{"compound": "Mo((CH3)3CN)2Cl2(ads) → Mo((CH3)3CN)2Cl(ads) + Cl(ads) on the Mo(110) surface precovered with 14.3 Zn atoms per nm²", "system": "periodic surface cell of 1.75 square nanometres", "method": "optB88-vdW//rev-vdW-DF2", "remark": "the same calculation in rev-vdW-DF2 missed its lab check on clean surfaces' barriers; an adsorbed state may be short-lived", "activation barrier relative to the adsorbed reactant [eV]": 0.00}
{"compound": "perovskite phase of GdScO3", "system": "(110) thin film at a biaxial misfit strain of +2%, Pnma symmetry, a ≤ b in pseudocubic notation, single-domain state at 0 K, mechanically clamped", "method": "r2SCAN+rVV10 with PBEsol's Born charges and ε∞", "remark": "not checked against measurements", "ΔD/(ε_0 ΔE) normal to the film between E = ±1 MV/cm": 24.0, "field-induced polarization perpendicular to the film at 1 MV/cm [μC/cm2]": 2.03, "volumetric energy storage density (ESD) at 1 MV/cm applied across the film thickness [J/cm³]": 1.02}